Crystal  Case  Functional  Remark  Result
amorphous Si59H34C7 at 2.000 g/cm³  -  r2SCAN+rVV10  a learned potential made the glass; the alloy has partly unmixed; this method failed its lab check; its conductivities tend to be low  thermal conductivity (Allen-Feldman, 600 K) 0.575 W/m-K
amorphous aluminum-nitrogen-oxygen (42.9 at.% Al, 14.3 at.% N and 42.9 at.% O)  hydrogen interstitial, mean of the individual site values  hybrid DFT (HSE06)  this method failed its lab check in oxides; a learned potential made the glass; the carrier often lies away from the defect  trap level E_t − E_v (0/−) 1.94 eV; trap depth E_c − E_t (0/−) 2.63 eV
amorphous Si:H (12 at.% H, density 2.281 g/cm³)  -  r2SCAN+rVV10  a learned potential made the glass  harmonic specific heat at 100 K 0.302 kJ/(kg K); harmonic specific heat at 150 K 0.469 kJ/(kg K); harmonic specific heat at 200 K 0.598 kJ/(kg K); harmonic specific heat at 250 K 0.691 kJ/(kg K); harmonic specific heat at 300 K 0.756 kJ/(kg K); harmonic specific heat at 400 K 0.835 kJ/(kg K)
amorphous Si0.56Y0.31B0.13Ox  -  DFT (r2SCAN)  a learned potential made the glass  static dielectric constant 7.547
amorphous Ge–Te–Se (25 at.% Ge, 30 at.% Te and 45 at.% Se)  -  r2SCAN with HSE06's shift  a learned potential made the glass; this method failed a lab check: Tauc gap, between like materials  calculated optical band gap E_g from the Tauc plot 1.195 eV
amorphous Zr76Al18Si6 oxide  -  DFT (r2SCAN)  a learned potential made the glass  static dielectric constant 20.879
amorphous silicon-carbon (62 at.% Si and 38 at.% C, density 2.430 g/cm³)  -  r2SCAN+rVV10  a learned potential made the glass  elastic modulus 170.561 GPa; mean bond distance 2.034 Å; ΔE_f 0.266 eV atom⁻¹; hydrostatic stress (compression positive) -6.855 GPa
amorphous Sn0.56Al0.39In0.05Ox  -  r2SCAN+rVV10  a learned potential made the glass  harmonic specific heat at 500 K 0.543 kJ/(kg K); harmonic specific heat at 600 K 0.565 kJ/(kg K)
amorphous TiTeOx (Ti:Te = 51:49)  -  r2SCAN+rVV10  a learned potential made the glass  electronic contribution to the dielectric constant 4.93; static dielectric constant 23.6
amorphous Sn0.51In0.23Hf0.17Zn0.09Ox  -  r2SCAN+rVV10  a learned potential made the glass  κ_min (Cahill-Pohl, 300 K) 0.92 W/m-K; high-temperature limit of the Cahill-Pohl minimum thermal conductivity 1.0 W/m-K; longitudinal sound velocity 4.99 km s⁻¹; transverse acoustic velocity 2.55 km s⁻¹
amorphous SiPOx (Si:P = 89:11)  -  r2SCAN+rVV10  a learned potential made the glass; this method failed its lab check; its conductivities tend to be low  thermal conductivity (Allen-Feldman, 600 K) 1.13 W/m-K
amorphous zirconium-oxygen (33.3 at.% Zr and 66.7 at.% O)  molybdenum-on-zirconium substitution  hybrid DFT (HSE06)  this method missed its lab check; a learned potential made the glass  spread (1σ) across sites of the vertical defect level above E_v for charge +2 to +1 0.20 eV; spread (1σ) across sites of the vertical defect level above E_v for charge +1 to +2 0.13 eV; spread (1σ) across sites of the vertical defect level above E_v for charge +1 to 0 0.21 eV; spread (1σ) across sites of the vertical defect level above E_v for charge 0 to +1 0.21 eV; spread (1σ) across sites of the vertical defect level above E_v for charge 0 to -1 0.28 eV; spread (1σ) across sites of the vertical defect level above E_v for charge -1 to 0 0.25 eV